Calculated properties

Compound & Space group & System & Theory & Remark & ΔHf [eV per atom] \\
\hline
SnGeSe3 & P-31m & - & r²SCAN+rVV10 & - & -0.34 \\
PtNi5Si6 & Pmm2 & - & DFT-LDA & - & -0.54 \\
Ti2ZrMoTe8 & P2/m, #10 & - & hybrid DFT (HSE06) & doubtful: it includes the strain energy of another functional's geometry & -0.69 \\
CrCu5 & C2/m, #12 & - & DFT-LDA & doubtful: it includes the strain energy of another functional's geometry & 0.25 \\
CuIn6Sb2 & P-62c, #190 & - & PET-OMAD-S (machine-learned potential) & - & 0.07 \\
Ti2CoNiSi2 & R3m & - & vdW-DF-cx & doubtful: it includes the strain energy of another functional's geometry & -0.40 \\
InSnCu2 & P-3m1, #164 & 25% unlike-species pairs, P-3m1 ordering & DFT (r2SCAN) & - & 0.01 \\
FeCoPtAu5 & Pmm2 & - & optB88-vdW & doubtful: it includes the strain energy of another functional's geometry & 0.15 \\
Hg8Ag & I4/mmm, #139 & - & DFT (PBEsol) & - & 0.04 \\
tetraarsenic trisulfide (As4S3) & R-3m, #166 & - & r²SCAN+rVV10 & - & -0.09 \\
AgZn5Ga4 & R-3m, #166 & - & SevenNet-l3i5 (machine-learned potential) & - & 0.03 \\
Mg2Sn2S3Se & R-3m, #166 & - & PET-OMat-S (machine-learned potential) & - & -0.86 \\
Mo8Pd & I4/mmm, #139 & - & SevenNet-0 (machine-learned potential) & - & -0.01 \\
Zr2ScN & P63/mmc & - & TM & doubtful: it includes the strain energy of another functional's geometry & -0.94 \\
TaAg2Al2Ge & I4/mmm & - & WC & doubtful: it includes the strain energy of another functional's geometry & -0.02 \\
Cs6H2ClF3 & Cm & - & hybrid DFT (HSE06) & - & -1.74 \\